formula & symmetry & theory & average volume per atom [Å3/atom] \\
\hline
LuNaO6Rb3Ta & C2, No. 5 & r²SCANh & 15.5 \\